According to HSE06, the Nb_Sn–Zn_Sn complex in cassiterite (tin dioxide) (charge +1, spin 1, about C1 symmetry, nucleus: Sn with 6 O at 2.01 to 2.17 Å, 2.17 Å from the atom with the most spin, mean of 2 alike) (remark: the isotropic part lacks core polarization) has an isotropic ¹¹⁹Sn hyperfine coupling a of 69.1 MHz and an axial ¹¹⁹Sn hyperfine coupling b (A∥ = a + 2b) of 2.93 MHz.